r2SCAN+U predicts that Cu₂Bi₃Sb₃O₁₄ (#12) has an antimony 5s occupation number per atom of 0.7, a band center ε_5s − E_VBM of occupied Sb states of -8.68 eV, an antimony 5p occupation number per atom of 1.1, a band center ε_5p − E_VBM of occupied Sb states of -5.34 eV, an oxygen 2p occupation number per atom of 5.1 and a band center ε_2p − E_VBM of occupied O states of -3.03 eV.
r2SCAN+rVV10 gives Ag₃MgSr₂Sb₄ (#115) a Sr 4d projected DOS at the Fermi level (states/eV per Sr atom) of 0.081, an Ag 4d projected DOS at the Fermi level (states/eV per Ag atom) of 0.028, a Sb 5s projected DOS at the Fermi level (states/eV per Sb atom) of 0.022 and a Sb 5p projected DOS at the Fermi level (states/eV per Sb atom) of 0.18.
DFT (r2SCAN) gives Rh₆NiCr (#123) a width of the hyperbolic region of 0.00 eV and an interband ε_2 averaged over 800–2500 nm of 73.
hybrid DFT (HSE06) gives RbCd₃C₄O₁₂ (#155) a theoretical band gap in one spin channel of 5.45 eV.
r2SCAN+U predicts that KV₂O₇Se (#62) has an electron effective mass along [010] of 4.1 m₀, an electron effective mass m_e* along the c direction of 7.2 m₀ and an electron effective mass along the a axis of 15 m₀.
DFT (r2SCAN) gives CeSrK₂F₈ (#119) a fluorine 2p occupation number per atom of 5.6 and a band center ε_2p − E_VBM of occupied F states of -1.06 eV.
DFT (r2SCAN) gives Ta₉Co₂S₆ (#189) a mean Bader charge on cobalt atoms of -1.44 e, a mean Bader charge on tantalum atoms of 1.10 e and a mean Bader charge on sulfur atoms of -1.17 e.
r2SCAN+rVV10 predicts that NaHgCl3 (Pnma) has an a-axis hole effective mass of 1.4 m₀, a m*_h,b of 3.7 m₀ and an effective mass of holes in the c direction of 16 m₀.
r2SCAN+rVV10 gives PbCaLi₂Br₆ (#146) an electron effective mass of 1.10 m₀.
DFT (r2SCAN) gives Sc₆Si₂SbSe₃ (#12) a B_0 of 78 GPa.
DFT (r2SCAN) gives In₂Ni₄YLa (#25) an absorptive part of the interband relative permittivity at 3 eV of 12 and an absorptive part of the interband relative permittivity at 5 eV of 6.6.
r2SCAN+rVV10 shifted to the HSE06 gap gives K₈P₂S (#71) a n_∞ of 2.23, an electronic part of the relative permittivity (ε_el) of 4.96, a 589 nm refractive index of 2.55, a long-wavelength birefringence of 0.067, a birefringence at 589 nm of 0.353 and an absorption threshold for vertical transitions at α = 1 μm⁻¹ of 1.51 eV.
r2SCAN+rVV10 predicts that Co₂La₁₀Cs₂I₁₇ (#12) has an energy above the ground-state hull of 0.0 meV/atom, an atomisation energy per atom of 4.01 eV/atom, a density of 5.10 g/cm^3 and a ΔE_f with SOC of -1.463 eV/atom.
r2SCAN+rVV10 shifted to the HSE06 gap gives Cs2CdU3S8 (R3m) a n_∞ of 2.28, an electronic part of the relative permittivity (ε_el) of 5.18, a 589 nm refractive index of 2.88, a long-wavelength birefringence of 0.482, a birefringence at 589 nm of 1.232 and an absorption threshold for vertical transitions at α = 1 μm⁻¹ of 2.24 eV.
hybrid DFT (HSE06) predicts that ZrPdF₆ (#163) has a theoretical direct band gap of 4.36 eV.
DFT (r2SCAN) gives Ba2RuCuGa6 (R-3m) a product of resistivity and electron mean free path along the least favourable axis of 37.0 ×10⁻¹⁶ Ω m².
r2SCAN+U gives SnCu₃Br₂F₆ (#12) a mean Bader charge on copper atoms of 0.84 e, a mean Bader charge on tin atoms of 2.85 e, a mean Bader charge on bromine atoms of -0.46 e and a mean Bader charge on fluorine atoms of -0.74 e.
DFT (r2SCAN) gives Al₄IrY (#51) an absorption cross section per unit volume of a small sphere in water from 400 to 700 nm of 11 μm²/μm³ and an absorption cross section per unit volume of a small sphere in water from 700 to 1350 nm of 2.8 μm²/μm³.
DFT (r2SCAN) predicts that Sc₆PtS₄ (#63) has a lightness in the CIE L*a*b* color space of 74, a CIELAB a* of 1, a b* of 19 and a CIE 1976 a,b chroma of 19.
DFT (r2SCAN) predicts that PbKCsO₃ (#63) has a lead 6p occupation number per atom of 1.0, a band center ε_6p − E_VBM of occupied Pb states of -2.42 eV, an oxygen 2p occupation number per atom of 5.0 and a band center ε_2p − E_VBM of occupied O states of -1.10 eV.
DFT (r2SCAN) gives Al₅Ir₂ (#66) an unscreened intraband plasma energy of 4.61 eV, a smallest principal Drude plasma energy ħω_p of 3.01 eV, a lowest plasmon frequency of 19.51 eV, a solar-weighted absorptance of an optically thick sample of 47 %, a T_lum (film thickness 10 nm) of 25 % and a width of the hyperbolic region of 0.00 eV.
DFT (r2SCAN) predicts that W₃Nb₄ (#8) has a mean Bader charge on niobium atoms of 0.42 e and a mean Bader charge on tungsten atoms of -0.56 e.
DFT (r2SCAN) gives InZr₂B₂ (#65) a zirconium 4d occupation number per atom of 3.0, a centroid of the occupied Zr 4d PDOS (E_F = 0) of -2.59 eV, an indium 5s occupation number per atom of 1.1, a centroid of the occupied In 5s PDOS (E_F = 0) of -6.37 eV, an indium 5p occupation number per atom of 2.2 and a centroid of the occupied In 5p PDOS (E_F = 0) of -2.90 eV.
hybrid DFT (HSE06) gives KNa2ZrF8 (P2/m) a theoretical band gap of 4.24 eV.